First-principles data

Within PBEsol on r2SCAN geometries, an extra Mg atom in borosilicate glass with four B to 15 Si (charge 0, mean over cells' lowest sites) (remark: not checked against measurements; the glass is a bond-switching model) is found to have a solution energy with bulk magnesium as the reference state of 0.75 eV and a solution energy relative to a free Mg atom of -0.96 eV.
An O atom (bonded to 4 In at 2.14 to 2.36 Å) in amorphous In-Ga-Zn oxide (In:Ga:Zn = 2:3:1) (defect-free, quenched sample 4) was studied in r2SCAN with semicore states (remark: such values missed their lab check; a learned potential made the glass; the sign means little, as η is near 1), where its C_Q(¹⁷O) equals 2.49 MHz.
A C atom (in C5H7O2; bonded to 3 H and C; one of 2 alike) of reacted acetylacetone (enol) (split into C5H7O2 (on Y) and H (on O)) on adsorbate-free Y$_{2}$O$_{3}$(111) in the bixbyite structure (coverage 0.52 per nm²) was studied in HSE06 ΔSCF on r2SCAN+rVV10 geometries (remark: not checked against measurements; other products may be lower), where its C 1s core-level shift relative to C bonded to 3 H and C in gas-phase Hacac, averaged over 2 such atoms equals -0.63 eV.
Within rev-vdW-DF2, an ordered monolayer of the carboxylic acid C19H38O2 (R-COOH → RCOO* + ½ H2, R = octadecyl) on clean β-Mo$_{2}$N-structure W$_{2}$N(001), tetragonal phase (3.64 molecules per nm², 2 per cell) (remark: this kind of calculation missed its lab check; such tilts were far too large) is found to have a mean chain tilt from the substrate normal of 48.5 deg.
An In atom (bonded to 5 O; 3.96 Å from the defect) at interstitial H (charge -1; as H on metal; nearest metals Zn at 1.7 Å, In at 1.8 Å, Zn at 2.7 Å, Zn at 2.8 Å and Zn at 3.0 Å) in a-InGaZnO (In:Ga:Zn = 2:1:3) was studied in LAK on r2SCAN geometries (remark: such values missed their lab check, which had only other elements; a learned potential made the glass; usually not the lowest form at this charge; includes a lasting rearrangement of the glass), where its QCC C_Q for In-115 equals 54 MHz.
Ca/Sn co-doped rocksalt GaN with 16.7% Ca and 16.7% Sn on the cation sites (stress-free, one quasi-random Ga32Ca8Sn8N48 cell) was studied in HSE06 on r2SCAN+rVV10 geometries (remark: the same calculation in r2SCAN+rVV10 missed its lab check), where its relative energy (wurtzite phase = 0) equals 515.1 meV per formula unit.
gaseous MoH(CO)3 (name: tricarbonylhydridomolybdenum) was studied in binary-encounter-Bethe (BEB) theory on G0W0 levels//ωB97X-D3(BJ) (remark: not checked against measurements), where its peak electron-impact total ionization cross section (TICS) equals 15.5 Å² and its E(σ$_{max}$) for electron-impact ionization equals 82 eV.
An O atom (neighbours Ga at 1.88 Å (which has 5 O), Zn at 1.95 Å (4 O), In at 2.11 Å (6 O); 2.21 Å from the defect) at an O vacancy (charge +2; the missing O was bonded to 1 In and 2 Ga; nearest metals Ga at 2.1 Å, Ga at 2.2 Å, In at 2.8 Å, In at 3.4 Å and In at 3.5 Å) in a-InGaZnO (In:Ga:Zn = 3:1:1) (1 eV broadening, energy scale calibrated to ZnO's measured peak) was studied in r2SCAN with a full core hole (remark: not checked against measurements; a learned potential made the glass), where its X-ray absorption cross-section σ at O K-edge peak 1 of 2 equals 1.01 Mb and its O K-edge absorption cross section at the 2nd of 2 peaks equals 0.78 Mb.
Within G0W0@ωB97X-D3(BJ)//ωB97X-D3(BJ), gaseous Al(iPr)2 (name: diisopropylaluminium) (remark: not checked against measurements) is found to have an E$_{B}$ of occupied level 1 (numbered from the HOMO, degenerate levels grouped) of 7.1 eV, an E$_{B}$ of occupied level 2 (numbered from the HOMO, degenerate levels grouped) of 8.7 eV, an E$_{B}$ of occupied level 3 (numbered from the HOMO, degenerate levels grouped) of 9.1 eV, an E$_{B}$ of occupied level 4 (numbered from the HOMO, degenerate levels grouped) of 10.8 eV, an E$_{B}$ of occupied level 5 (numbered from the HOMO, degenerate levels grouped) of 11.4 eV and an E$_{B}$ of occupied level 6 (numbered from the HOMO, degenerate levels grouped) of 12.0 eV.
Within PBEsol on r2SCAN geometries, a Na-for-Ta substitution (Na$_{Ta}$) in TaN (P-62m, No. 189) (the lowest of the inequivalent sites, rich limits set by the pure elements or spontaneous vacancies, ignoring other compounds) (remark: not checked against measurements; may not be converged with the cell's size) is found to have a Na impurity formation energy in the Ta-rich limit, referenced to bulk Na of 2.25 eV and a Na impurity formation energy in the N-rich limit, referenced to bulk Na of -0.44 eV.
A Ga atom (bonded to 5 O; 2.92 Å from the defect) at interstitial H (charge -1; as a hydroxyl; nearest metals Ga at 2.3 Å, Ga at 2.5 Å, Ga at 2.6 Å, Zn at 2.7 Å and Ga at 2.9 Å) in a-GaZnO (Ga:Zn = 5:1) was studied in LAK on r2SCAN geometries (remark: such values missed their lab check; a learned potential made the glass; metals trap two of the electrons), where its ⁷¹Ga NMR quadrupolar coupling parameter C_Q equals -13.4 MHz.
The reaction S-S + NH3 → S-NH2 + H-S of one molecule with one S-S bond in GeS$_{2}$ in non-crystalline form (at one 2.05 Å bond picked for a low transition state and for a low product, with the attacked S bonded to 1 S and 1 Ge, and the leaving S to 1 S and 1 Ge at an angle of 104° to the bond, in the product) was studied in r2SCAN+rVV10 (remark: a learned potential made the glass; other bonds change too), where its separation between the attacked S and the departing S equals 3.95 angstrom, its S···N separation of the attacked centre and the guest molecule's N equals 1.76 angstrom, its separation of the migrating hydrogen from the molecule-derived nitrogen equals 4.99 angstrom and its distance of the transferred hydrogen atom from the leaving sulfur atom equals 1.35 angstrom.
Within r²SCAN, an O atom (bonded to 2 In and 2 Zn; to 2 In and 3 Zn without the defect; 4.00 Å from the defect) at an O vacancy with one H 2.6 Å away (charge -1; as H on metal; the missing O was bonded to 2 In and 1 Zn; the metals nearest to the vacant site are Zn at 1.7 Å, In at 1.7 Å, In at 1.9 Å, In at 3.2 Å and Zn at 3.7 Å) in a-InZnO (In:Zn = 1:2) (remark: not checked against measurements; a learned potential made the glass; metals trap two of the electrons, and in HSE06 such forms are almost never as stable as charge +1; without the cell's charged background, about 0.2 eV higher per unit of positive charge; with the core hole its sign may differ) is found to have an O 1s XPS binding energy shift (initial-state approximation) referenced to the mean of all O sites in the defect-free film of -0.16 eV and a defect-induced initial-state shift in the O 1s binding energy of the same atom of -0.05 eV.
dissociative electron attachment to gas-phase SnF$_{4}$(PH$_{3}$) yielding F⁻ and SnF$_{3}$(PH$_{3}$) was studied in CCSD(T)//ωB97X-D3(BJ) (remark: not checked against measurements), where its reaction threshold energy from thermochemistry at 0 K equals 1.49 eV.
The Y–Mg complex (Y$_{Al}$–Mg$_{Al}$) in AlN (charge +1, spin 1, about C1 symmetry, nucleus: Al with 4 N at 1.86 to 1.90 Å, 3.66 Å from the atom with the most spin) was studied in r2SCAN on HSE06 geometries (remark: the isotropic part lacks core polarization), where its ²⁷Al Fermi contact coupling A$_{iso}$ equals -12.3 MHz and its ²⁷Al anisotropic hyperfine constant b (A∥ = a + 2b) equals 0.29 MHz.
Within BEEF-vdW on rev-vdW-DF2 geometries, an ordered monolayer of the carboxylic acid C7HF5O2 (R-COOH → RCOO* + H*, R = pentafluorophenyl, H* on a surface anion) on clean GaN(10-10) (3.04 molecules per nm², 1 per cell) (remark: this kind of calculation missed its lab check; such changes were mostly too negative) is found to have a work function change upon coating (vacuum level shift, no band bending) of -0.25 eV.
Within transition-state theory on rev-vdW-DF2 with r2SCAN+rVV10's prefactor, a lone Mg ad-atom directly on GaAs(110), with no layer in between (remark: the same calculation in r2SCAN+rVV10 missed its lab check on barriers) is found to have an adatom hop rate per path along the second-easiest diffusion direction at 25 °C of 1.8e-05 s⁻¹, an adatom hop rate per path along the second-easiest diffusion direction at 100 °C of 0.059 s⁻¹, an adatom hop rate per path along the second-easiest diffusion direction at 250 °C of 590 s⁻¹ and an adatom hop rate per path along the second-easiest diffusion direction at 400 °C of 97000 s⁻¹.
O in an interstitial position (O$_{i}$) in TaSi$_{2}$ (P6$_{2}$22, No. 180) (under 1 bar each of H2O and H2, if no compound forms) was studied in r2SCAN+rVV10 on rescaled r2SCAN geometries (remark: not checked against measurements), where its log10 of the oxygen solubility (atoms per host atom) at 100 °C equals -30.9, its log10 of the oxygen solubility (atoms per host atom) at 400 °C equals -18.1 and its log10 of the oxygen solubility (atoms per host atom) at 800 °C equals -11.9.
Within r2SCAN with HSE06 band edges, a Ta-for-Mg substitution (Ta$_{Mg}$) in normal spinel MgAl$_{2}$O$_{4}$ (remark: spin-orbit coupling matters here, and is left out; less sure for a partly filled d or f shell; the host's gap may be too narrow) is found to have a (2+/+) double donor level above the valence band of 4.55 eV, a (2+/+) double donor level below the conduction band of 2.63 eV, a (+/0) donor level above the valence band of 6.16 eV, a (+/0) donor level below the conduction band of 1.02 eV, a (0/-) acceptor level above the valence band of 6.81 eV and a (0/-) acceptor level below the conduction band of 0.37 eV.
The reaction Si-N + CH3OH → Si-OCH3 + H-N of one molecule with one Si-N bond in amorphous SiOCN with 11% H (modelled as Si40O40N18C10H14) (at one 1.72 Å bond picked as typical, with the attacked Si bonded to 2 O and 2 N, and the leaving N to 3 Si at angles of 122° and 127° to the bond) was studied in r2SCAN+rVV10 (remark: not checked against measurements; the glass is a bond-switching model), where its encounter complex energy relative to the infinitely separated molecule and glass equals -0.25 eV.
Co on Hf's site in HfO2 (Pca21) was studied in r2SCAN with HSE06 band edges (remark: less sure for a partly filled d or f shell; the host's gap may be too narrow; this method missed its lab check), where its (2+/+) double donor level above the valence band equals 0.75 eV, its (2+/+) double donor level below the conduction band equals 5.33 eV, its (+/0) donor level above the valence band equals 1.05 eV, its (+/0) donor level below the conduction band equals 5.03 eV, its (0/-) acceptor level above the valence band equals 1.40 eV and its (0/-) acceptor level below the conduction band equals 4.68 eV.
Within PBE0-D3(BJ)//ωB97X-D3(BJ), the ligand-exchange pathway from WH(O)Cl$_{3}$ + AlH$_{3}$ to WH$_{2}$(O)Cl$_{2}$ + AlH$_{2}$Cl in the gas phase (remark: not checked against measurements) is found to have a heat of reaction ΔH at 298 K of -89.8 kJ mol⁻¹.
Within r²SCAN, a Sn-for-La substitution (Sn$_{La}$) in A-type La$_{2}$O$_{3}$ (net spin 1 μB at charge 0 and 0 μB at charge -1) (remark: one charge is never the lowest (negative U); the host also self-traps holes; such energies were too low in their lab check) is found to have a vertical emission energy for radiative capture of a hole by the defect in charge state -1 of 0.91 eV and a vertical excitation energy from the VBM to the defect level, initial charge state 0 of 3.17 eV.
Within r²SCAN, an additional Ar atom in a-Ta$_{4}$N$_{5}$ (in one cell, at the highest saddle of the easiest endless path, with nearby atoms Ta 2.48, Ta 2.49, N 2.59, Ta 2.62, N 2.65, N 2.71 Å away, without zero-point energy) (remark: not checked against measurements; for H in metallic glasses such barriers are mostly above the measured ones; a learned potential made the glass) is found to have a Q$_{perm}$ per atom, from Ar gas of 7.41 eV and a diffusion activation energy E$_{D}$ of 4.04 eV.